First-principles data

Within r2SCAN, orthorhombic Ga2InSb2As (Imm2, #44) (remark: doubtful: the gap is so narrow that the bands may be inverted) is found to have a hole mass (harmonic mean over directions) of 0.046 m_e.

tetragonal RuSnBa2O6 (P4/mmm, #123) was studied in SevenNet-l3i5 (machine-learned potential), where its lowest optical phonon at the zone centre (negative if imaginary) equals -132.1 cm⁻¹.

Within PET-MAD-S 1.6 (machine-learned potential), GaP (gallium phosphide) (constrained to the GaAs lattice) is found to have a shear modulus (Hill average) of 44.19 GPa, a Young's modulus (Hill average) of 101.3 GPa, an elastic constant C11 of 92.43 GPa, an elastic constant C12 of 25.46 GPa, an elastic constant C44 of 53.20 GPa and a Poisson's ratio (Hill average) of 0.147. Experiment gives GaP (zincblende, F-43m) a C44 of 70.47 GPa (single crystal, 300 K, n-type, 1-8e16 cm-3). Experiment gives unstrained GaP (F-43m) a shear modulus of 56.5 GPa, a Young's modulus of 139 GPa (polycrystal, 298 K) and a Poisson's ratio of 0.31 (single crystal). Experiment gives unstrained GaP (cubic ZnS structure, F-43m) a C11 of 141.2 GPa. Experiment gives unstrained GaP (zinc blende, F-43m) a C12 of 62.03 GPa (300 K).

rhombohedral GaInO3 (R3c, #161) (+4.5% strain along the [0001] axis, no transverse cell relaxation) was studied in MACE-MPA-0 (machine-learned potential), where its energy relative to the unstrained cell equals 15.62 meV/atom and its uniaxial stress, positive in tension equals 9.342 GPa.

Within PET-OMat-S (machine-learned potential), a two-dimensional (2D) nanosheet of Sn3S4Se2 (-0.75% in-plane uniaxial strain perpendicular to the shortest lattice vector) is found to have an energy relative to the unstrained cell of 0.432 meV/atom and a uniaxial stress, positive in tension of -0.452 N/m.

hexagonal Ga2InMn9 (P-62m, #189) (under biaxial strain of +2% in the (0001) plane) was studied in PBEsol (remark: doubtful), where its lattice constant a equals 4.595 Å, its lattice constant c equals 7.967 Å, its density equals 8.532 g/cm³, its mean distance to the nearest neighbour equals 2.450 Å, its shortest distance from In to its first shell of neighbours equals 2.653 Å and its longest distance from In to its first shell of neighbours equals 2.653 Å.

Within r2SCAN, β-ZnNi (Pm-3m, #221) (-3.6% strain along the [001] axis, no transverse cell relaxation) (remark: without LO-TO splitting) is found to have a highest zone-center phonon of 271 cm⁻¹.

SnGeSi2O8 (C2) (+3.6% biaxial strain in the (001) plane) was studied in PBEsol, where its lattice constant a equals 7.393 Å, its lattice constant b equals 7.378 Å, its lattice constant c equals 7.189 Å, its density equals 3.180 g/cm³, its mean distance to the nearest neighbour equals 1.667 Å and its strain normal to the (001) plane equals -0.841 %.

Within EAM (force field), tetragonal PdPt2Fe9 (P4/mmm, #123) (under biaxial strain of +4.5% in the (100) plane) is found to have a volume of 11.7 Å³ per atom.

Within PBE+D3(BJ), monoclinic HfSe2 (hafnium diselenide) (P21/c, #14) is found to have a shortest distance from Hf to another atom of 2.633 Å.

trigonal AlScB2N4 (P3m1, #156) was studied in SevenNet-0 (machine-learned potential), where its formation energy equals -0.91 eV per atom.

CoNiGeSi (Pm) was studied in PET-OMat-S (machine-learned potential), where its formation energy equals -0.36 eV per atom.

RbMnO2 (P1) was studied in PBE+U, where its largest spin moment on one atom equals 3.830 μB.

tetragonal PtCoSi2 (P4/mmm, #123) was studied in PET-OMat-S (machine-learned potential) (remark: doubtful: it relaxed to a cell whose proportions differ from the given one's by over 8%), where its shear modulus (Hill average) equals 13.00 GPa, its Young's modulus (Hill average) equals 38.13 GPa, its elastic constant C11 equals 196.0 GPa, its elastic constant C12 equals 176.6 GPa, its elastic constant C13 equals 180.4 GPa and its elastic constant C33 equals 226.6 GPa.

Within PET-OMat-S (machine-learned potential), tetragonal ordered LiI0.5Br0.5 (P4/mmm, #123) is found to have a lowest optical phonon at the zone centre (negative if imaginary) of -90.99 cm⁻¹.

Within LDA, GaSb (gallium antimonide) (remark: doubtful: the gap is so narrow that the bands may be crossed or inverted) is found to have a computed band gap of 0.10 eV. Experimentally, GaSb (F-43m) has a band gap of 0.7 eV (cubic, 300 K).